bare TiN(100) vs. a-SiO₂, σ(OH) = 4.1 nm⁻², initial uptake of (2,4-dimethylpentadienyl)(ethylcyclopentadienyl)ruthenium with no inhibitor, precursor at 10 Pa | transition-state theory on rev-vdW-DF2//r2SCAN+rVV10 (no better than guessing on published processes) (remark: this method missed its lab check on sticking probabilities; first steps on ideal surfaces, not a film's selectivity; one patch of a glass that a learned potential made; the limits are for a further step that takes 1 s or no time; the slab has a lower form; this approach missed its lab check on selectivity; uptake on SiO2 is rough; uptake on TiN(100) may be too high) | lower-bound log₁₀ uptake-rate ratio, TiN(100)/SiO₂, at 150 °C -10.3 | lower-bound log₁₀ uptake-rate ratio, TiN(100)/SiO₂, at 250 °C -2.9 | lower-bound log₁₀ uptake-rate ratio, TiN(100)/SiO₂, at 350 °C -4.1 | upper end of the estimated range of log10 of the TiN(100)-to-SiO₂ uptake rate ratio at 150 °C 2.4 | upper end of the estimated range of log10 of the TiN(100)-to-SiO₂ uptake rate ratio at 250 °C 1.2 | upper end of the estimated range of log10 of the TiN(100)-to-SiO₂ uptake rate ratio at 350 °C 0.0